Calculations on Au1 In1 Nb4 in Cmmm with PBEsol with spin–orbit coupling yield an a-axis resistivity at 300 K of 17 micro-ohm cm, a 300 K resistivity in the b direction of 35 micro-ohm cm and a resistivity ρc at T = 300 K of 22 micro-ohm cm.
With r²SCAN, we obtain for Ga4 Mg1 O7 in C2/c (at 600 K) a median MFP of heat-carrying phonons of 12 nm, a median group velocity vg of the heat carriers of 2.7 km/s and a median phonon lifetime (heat-carrying modes) of 3.8 ps.
With r2SCAN with spin–orbit coupling, we obtain for CB electrons in C₁₂H₂AgBr₂N₄ in P1̄ (remark: The undoped crystal's own electrons and holes change the coefficient by 10 μV/K or more up to 10¹⁸ per cm³ at 300 K, up to 10²⁰ at 600 K and up to 10²⁰ at 900 K, and the second set's often at heavier doping and lower temperature too. Those values, of which some even have their sign reversed, hang on the gap, and on giving electrons and holes the same relaxation time. r2SCAN usually makes a gap too narrow. HSE06 gives these bands a gap of 0.55 eV) a maximum power factor divided by relaxation time at 300 K of 7.2 ×10¹⁰ W/(m K² s), a maximum power factor divided by relaxation time at 600 K of 6.6 ×10¹⁰ W/(m K² s) and a maximum power factor divided by relaxation time at 900 K of 3.0 ×10¹⁰ W/(m K² s).
With r2SCAN+U, we obtain for Ag1 Mn1 O4 Pd1 in Imma (at 600 K) a median MFP of heat-carrying phonons of 4.8 nm, a median group velocity vg of the heat carriers of 2.3 km/s and a median phonon lifetime (heat-carrying modes) of 2.5 ps.
Calculations on Al2 Ge1 O6 Sr1 in C2/c with r²SCAN yield a square root of the per-axis mean-square displacement (MSD) of Sr at 298 K of 0.104 Å, a square root of the per-axis mean-square displacement (MSD) of Al at 298 K of 0.080 Å, a square root of the per-axis mean-square displacement (MSD) of Ge at 298 K of 0.082 Å and a square root of the per-axis mean-square displacement (MSD) of O at 298 K of 0.104 Å.
Calculations on CaPO3F·2H2O in P-1 with r2SCAN+rVV10 yield a F_vib(50 K) of 158 meV atom⁻¹, a F_vib(100 K) of 157 meV atom⁻¹, a F_vib(200 K) of 150 meV atom⁻¹, a F_vib(298 K) of 137 meV atom⁻¹, a F_vib(600 K) of 71 meV atom⁻¹ and a F_vib(1000 K) of -62 meV atom⁻¹.
With r²SCAN, we obtain for neodymium oxyhydride in P4/nmm a Froehlich coupling parameter of the electron polaron of 1.43, an electron polaron binding energy Ep of 124 meV, a m*_pol (electron) of 0.68 m₀, a hole Fröhlich coupling constant of 1.60, a hole polaron binding energy of 138 meV and an effective mass of the hole polaron of 0.86 m₀.
With r²SCAN, we obtain for Mn1 S4 Sc2 in C2/m (at 300 K) a κL along a of 2.5 W/(m K), a phonon thermal conductivity along b of 4.6 W/(m K) and a c-axis phonon thermal conductivity kph of 3.3 W/(m K).
With r2SCAN with spin–orbit coupling, we obtain for holes in half-Heusler VRuSb in F-43m (remark: The undoped crystal's own electrons and holes change the coefficient by 10 μV/K or more up to 10¹⁹ per cm³ at 600 K and up to 10²⁰ at 900 K, and the second set's often at heavier doping and lower temperature too. Those values, of which some even have their sign reversed, hang on the gap, and on giving electrons and holes the same relaxation time. HSE06 gives these bands a gap of 1.05 eV) a Seebeck coefficient α for a doping density of 1e+18/cm³ at 300 K of 625 uV/K, a Seebeck coefficient α for a doping density of 1e+19/cm³ at 300 K of 429 uV/K, a Seebeck coefficient α for a doping density of 1e+20/cm³ at 300 K of 242 uV/K and a Seebeck coefficient α for a doping density of 1e+21/cm³ at 300 K of 98 uV/K.
Calculations on Ge3 O8 Zn2 in C2/m (at 300 K) with r²SCAN yield an intragrain lattice thermal conductivity along a for a grain size of 100 nm of 4.6 W/(m K), a κL ∥ b (within one 100 nm grain) of 6.4 W/(m K) and a lattice contribution to the thermal conductivity along c within one grain of size 100 nm of 7.7 W/(m K).
Calculations on Bi3 Co1 O7 in Ama2 (at 600 K) with r2SCAN+U yield a force from third-order IFCs as % of that from second-order IFCs at classical thermal displacements of 21, a percentage contribution of four-phonon processes to the scattering of heat-carrying phonons of 12 and a coherences' conductivity κC as a percentage of total lattice thermal conductivity of 44.
Calculations on electrons in AgGa5Se4S4 in P-42m with HSE06 with spin–orbit coupling yield a maximum power factor divided by relaxation time at 300 K of 4.2 ×10¹⁰ W/(m K² s), a maximum power factor divided by relaxation time at 600 K of 15 ×10¹⁰ W/(m K² s) and a maximum power factor divided by relaxation time at 900 K of 29 ×10¹⁰ W/(m K² s).